DFT results

Within PBE, TaNbC2 (space group No. 166) is found to have a density of states within about 0.2 eV of the Fermi level of 0.327 states/eV per atom and a mean Fermi velocity of 7.663 10⁵ m/s.
The (110) surface of rock-salt ScS (space group Fm-3m) (7.3 Å film) was studied in r²SCAN, where its density of states within about 0.2 eV of the Fermi level equals 0.562 states/eV per atom.
The (10-10) surface of Cu2Al3 (space group No. 164) (film 7.2 angstroms in thickness) was studied in LDA (remark: doubtful: the k-mesh, or the interpolation on it, may be too coarse), where its density of states within about 0.2 eV of the Fermi level equals 0.387 states/eV per atom.
Within PBE, the (0001) surface of W4Re (space group No. 166) (film 13.6 angstroms in thickness) is found to have a density of states within about 0.2 eV of the Fermi level of 0.551 states/eV per atom.
Within vdW-DF-cx, the (110) surface of BeNi (space group Pm-3m) (7.3 Å film) is found to have a density of states within about 0.2 eV of the Fermi level of 0.475 states/eV per atom.
Within PBEsol, GeSi2C2Sn (space group No. 44) is found to have a density of states within about 0.2 eV of the Fermi level of 0.250 states/eV per atom, a shear modulus (Hill average) of 68.74 GPa and a Young's modulus (Hill average) of 173.3 GPa.
Within PBE, the (110) surface of Heusler Ni2MnSn (space group Fm-3m) (8.6 Å film) is found to have a density of states within about 0.2 eV of the Fermi level of 0.653 states/eV per atom, a spin polarisation near the Fermi level of -29.48 % and a largest spin moment on one atom of 3.747 μB.
Within LDA, the (010) surface of TiTaSi4 (space group P21/m) (3.6 Å film) is found to have a density of states within about 0.2 eV of the Fermi level of 0.568 states/eV per atom.
Within PBEsol, the (001) surface of rocksalt europium monoxide (film 9.9 angstroms in thickness) (remark: doubtful) is found to have a density of states within about 0.2 eV of the Fermi level of 0.765 states/eV per atom and a spin polarisation near the Fermi level of 85.48 %.
Within optB86b-vdW, TaSSe (space group P63mc) is found to have a density of states within about 0.2 eV of the Fermi level of 0.760 states/eV per atom.
The (0001) surface of hcp germanium (film 12.5 angstroms in thickness) was studied in LDA, where its density of states within about 0.2 eV of the Fermi level equals 0.535 states/eV per atom.
Within PBE, the (11-20) surface of HfMoN2 (space group No. 187) (film 5.9 angstroms in thickness) is found to have a density of states within about 0.2 eV of the Fermi level of 0.588 states/eV per atom.
Within PBEsol, Hf4C3N (space group No. 166) is found to have a density of states within about 0.2 eV of the Fermi level of 0.152 states/eV per atom.
The (010) surface of MoPt2 (space group No. 71) (film 9.8 angstroms in thickness) was studied in PBE, where its density of states within about 0.2 eV of the Fermi level equals 0.837 states/eV per atom.
ThCr2Si2-type BaRh2As2 was studied in LDA, where its density of states within about 0.2 eV of the Fermi level equals 0.645 states/eV per atom.
TiMoN (space group No. 119) was studied in optB88-vdW, where its density of states within about 0.2 eV of the Fermi level equals 0.544 states/eV per atom.
Within LDA, Ti4CN3 (space group No. 123) is found to have a density of states within about 0.2 eV of the Fermi level of 0.395 states/eV per atom.
Within PBEsol, Fe3Sn (space group No. 225) is found to have a density of states within about 0.2 eV of the Fermi level of 0.845 states/eV per atom, a mean Fermi velocity of 3.367 10⁵ m/s, a spin polarisation near the Fermi level of -33.82 %, a shear modulus (Hill average) of 50.09 GPa, a Young's modulus (Hill average) of 137.0 GPa and an elastic constant C11 of 188.5 GPa.
Within r²SCAN, TaVN2 (space group No. 44) (remark: doubtful) is found to have a density of states within about 0.2 eV of the Fermi level of 0.067 states/eV per atom.
The (100) surface of zirconium cobalt hydride (space group No. 63) (film 3.5 angstroms in thickness) was studied in PBEsol, where its density of states within about 0.2 eV of the Fermi level equals 0.415 states/eV per atom, its spin polarisation near the Fermi level equals -20.99 % and its largest spin moment on one atom equals 0.895 μB.
Within r2SCAN+D3(BJ), the (110) surface of LuAuSn (space group F-43m) (7.0 Å film) is found to have a density of states within about 0.2 eV of the Fermi level of 0.890 states/eV per atom.
Within PBEsol+D3(BJ), a (10-10)-oriented film of CaGa2 (t ≈ 8 Å, outermost Ga atoms replaced with Sn) (remark: doubtful) is found to have a density of states within about 0.2 eV of the Fermi level of 0.512 states/eV per atom.
Within rVV10, a freestanding sheet of SnCuO2 (space group No. 99) (1 monolayer) (remark: doubtful) is found to have a density of states within about 0.2 eV of the Fermi level of 0.251 states/eV per atom.
Within PW91, the (100) surface of ZrTiSi2 (space group No. 31) (film 7.4 angstroms in thickness) is found to have a density of states within about 0.2 eV of the Fermi level of 0.604 states/eV per atom.